Computed values

gas-phase dissociation BMe2(acac)⁻ → BMe2⁻ + acac, acac: acetylacetonato by ωB97M-V//ωB97X-D3(BJ) (remark: not checked against measurements) → dissociation energy at 0 K 6.16 eV
gas-phase dissociation SnCl3(hfac)⁻ → SnCl3⁻ + hfac, hfac: hexafluoroacetylacetonato by ωB97M-V//ωB97X-D3(BJ) (remark: not checked against measurements) → dissociation energy at 0 K 1.81 eV